Simulation summary

vacant O site near the interface of orthorhombic-phase Hf0.5Zr0.5O2(100) on amorphous Al2O3, at a depth of 0.7 Å in amorphous Al2O3 from interface 1, with 2 Al and 1 Hf nearest neighbors | HSE (remark: one site in one model; a lower structure may be missing; this method missed its lab check) | defect charge transition energy (+2/+1) above the valence band edge of orthorhombic Hf0.5Zr0.5O2 4.42 eV | (+2/+1) CTL below the CBM of orthorhombic Hf0.5Zr0.5O2 1.15 eV | (+2/+1) charge transition level above the a-Al2O3 VBM 4.06 eV | CTL (+2/+1) depth below the a-Al2O3 CBM 1.38 eV
hydrogen at an interstitial site near the junction of orthorhombic-phase Hf0.5Zr0.5O2(100) and amorphous SiO2, site in a-SiO2 at 1.8 Å from interface no. 1, bound to 1 O in the +1 state and to 1 Si in the -1 state | HSE (remark: one site in one model; this method missed its lab check) | defect charge transition energy (+1/-1) above the valence band edge of orthorhombic Hf0.5Zr0.5O2 3.70 eV | (+1/-1) CTL below the CBM of orthorhombic Hf0.5Zr0.5O2 1.87 eV | (+1/-1) charge transition level above the a-SiO2 VBM 4.22 eV | CTL (+1/-1) depth below the a-SiO2 CBM 3.25 eV